According to HSE06, a neutral aluminum monovacancy (site 1 of 2) in Y-In-Al compound Y5InAl4 in P4/mmm (calculated in a cell of 40 atoms) has a density of states within about 0.4 eV of the Fermi energy of 0.366 states/eV per atom.
At the LDA level, MnNi6Ga in P-6m2 shows a density of states within about 0.4 eV of the Fermi energy of 1.212 states/eV per atom, a spin polarisation near the Fermi level of 2.50 % and a maximum local spin moment of 2.946 μB.
According to HSE06, Ta substituting for Mg in Mg2VO4 in Fd-3m (1 in 8) has a density of states within about 0.4 eV of the Fermi energy of 0.081 states/eV per atom, a spin polarisation near the Fermi level of 100 %, a net spin magnetization integrated over the cell of 7 μB and a maximum local spin moment of 1.567 μB.
At the LDA level, arsenic on the phosphorus site (site 3 of 3) in La2Ni4GeP3 in Cmm2 (substitution level 1/9) shows a density of states within about 0.4 eV of the Fermi energy of 0.516 states/eV per atom.
At the r2SCAN level, Mg substituting for Mn in Mn2Al in I4/mmm (1 in 18) (remark: doubtful: the average over energy may be far from the value at the Fermi level itself, and can even change the other way) shows a density of states within about 0.4 eV of the Fermi energy of 0.817 states/eV per atom.
According to HSE06, tin on the tantalum site in CuAl2-type Ta2Ni in I4/mcm (substitution level 1/16) has a density of states within about 0.4 eV of the Fermi energy of 0.634 states/eV per atom.
According to HSE06, a neutral S vacancy (site 1 of 4) in In5S7 in C2/m (36-atom cell) has a density of states within about 0.4 eV of the Fermi energy of 0.132 states/eV per atom.
At the r²SCAN+SOC level, sulfur on the nitrogen site in Hf3GaN2 (hafnium gallium nitride) in P63/mmc (substitution level 1/16) shows a density of states within about 0.4 eV of the Fermi energy of 0.313 states/eV per atom.